Compound  Space group  System  Theory  Remark  Result
Co$_3$Ti$_3$Ge$_2$Si  P$\bar{6}$2m  arsenic-for-germanium substitution, 16.7% As-doped  DFT-PBE  -  density of states within about 0.4 eV of the Fermi energy 0.791 states/eV per atom; DOS spin polarization near E$_F$ 3.47 %
Ga$_6$AsP$_2$Sb$_3$  P31m  -  DFT (r2SCAN)  -  density of states within about 0.4 eV of the Fermi energy 0.042 states/eV per atom
ReMoW$_2$SeS$_7$  -  atomically thin sheet  DFT (r2SCAN)  doubtful  density of states within about 0.4 eV of the Fermi energy 0.262 states/eV per atom; DOS spin polarization near E$_F$ 50.04 %
NiCoGe$_4$  R$\bar{3}$m  neutral cobalt vacancy defect, 24-atom supercell  DFT-PBE  -  density of states within about 0.4 eV of the Fermi energy 0.442 states/eV per atom
WMoGeSi3  P4mm  Sb substituting for Ge, 1 in 4  r2SCAN+rVV10  -  density of states within about 0.4 eV of the Fermi energy 0.149 states/eV per atom
NiPt$_2$CoFe$_4$  Cm  -  DFT (LDA)  -  density of states within about 0.4 eV of the Fermi energy 0.978 states/eV per atom; DOS spin polarization near E$_F$ -25.95 %; largest local spin magnetic moment μ$_{spin}$ 2.689 Bohr magnetons
AlTaHfC  P$\bar{3}$m1  neutral aluminum-on-tantalum antisite, 32-atom supercell  TPSS  -  density of states within about 0.4 eV of the Fermi energy 0.335 states/eV per atom
CdPbTe$_2$  R$\bar{3}$m  antimony-for-lead substitution, substituted fraction x = 1/7  vdW-DF-C09  -  density of states within about 0.4 eV of the Fermi energy 0.159 states/eV per atom
VTi$_2$S$_4$Se$_2$  P3m1  antimony-for-selenium substitution (site 2 of 2), substituted fraction x = 1/8  PBE+D3(BJ)  -  density of states within about 0.4 eV of the Fermi energy 0.454 states/eV per atom; DOS spin polarization near E$_F$ 21.62 %; net spin magnetic moment per cell 3.967 Bohr magnetons; largest local spin magnetic moment μ$_{spin}$ 0.963 Bohr magnetons
WMo  Cmme  -  r2SCAN+SOC  -  density of states within about 0.4 eV of the Fermi energy 0.479 states/eV per atom
Heusler AlRu$_2$Nb  -  -  DFT-PBE  -  density of states within about 0.4 eV of the Fermi energy 0.115 states/eV per atom
W2MoCrN4  P-3m1  S substituting for N (next to 3 Cr and 3 W), 1 in 16  DFT-PBEsol  doubtful  density of states within about 0.4 eV of the Fermi energy 0.505 states/eV per atom
MoRe$_3$O$_{12}$  P4/mmm  chlorine-for-oxygen substitution (site 4 of 4), substituted fraction x = 1/24  DFT (r2SCAN)  -  density of states within about 0.4 eV of the Fermi energy 0.239 states/eV per atom
PdIrGe  P4/nmm  -  optB86b-vdW  -  density of states within about 0.4 eV of the Fermi energy 0.685 states/eV per atom
Ag$_3$GaMg$_8$Li$_4$  Pm$\bar{3}$m  -  revTPSS  -  density of states within about 0.4 eV of the Fermi energy 0.317 states/eV per atom; mixing energy relative to LiMg$_2$Ag and LiMg$_2$Ga in the Fm$\bar{3}$m structure -10.82 meV atom⁻¹
PbAl$_5$Ba$_5$  P$\bar{6}$m2  lanthanum-for-barium substitution (5-fold site), substituted fraction x = 1/15  r2SCAN+rVV10  -  density of states within about 0.4 eV of the Fermi energy 0.361 states/eV per atom
ordered Sn$_{0.5}$Ge$_{0.5}$  P3m1  neutral tin vacancy defect (site 1 of 3), 24-atom supercell  DFT-PBEsol  -  density of states within about 0.4 eV of the Fermi energy 0.260 states/eV per atom
Cu$_3$Ca$_2$Ba$_2$HgO$_8$  P4/mmm  neutral calcium vacancy defect, 32-atom supercell  DFT-PBE  -  density of states within about 0.4 eV of the Fermi energy 0.319 states/eV per atom
WNbSe$_4$  P$\bar{6}$m2  -  r2SCAN+D3(BJ)  -  density of states within about 0.4 eV of the Fermi energy 0.395 states/eV per atom
AlNaSi  P4/nmm  magnesium-for-sodium substitution, 12.5% Mg-doped  r2SCAN+D4  -  density of states within about 0.4 eV of the Fermi energy 0.152 states/eV per atom
TaSiC$_2$  P3m1  phosphorus-for-carbon substitution (next to 3 Si and 1 Ta), 5.56% P-doped  RPBE  -  density of states within about 0.4 eV of the Fermi energy 0.330 states/eV per atom
HfTiCN  R3m  neutral nitrogen-on-carbon antisite, 28-atom supercell  DFT (r2SCAN)  -  density of states within about 0.4 eV of the Fermi energy 0.297 states/eV per atom
Hf2TiC3  I4/mmm  neutral C interstitial, 30-atom cell  DFT-PBEsol  -  density of states within about 0.4 eV of the Fermi energy 0.189 states/eV per atom
SnTi$_3$  Pm$\bar{3}$m  neutral tin vacancy defect, 32-atom supercell  DFT (r2SCAN)  -  density of states within about 0.4 eV of the Fermi energy 1.296 states/eV per atom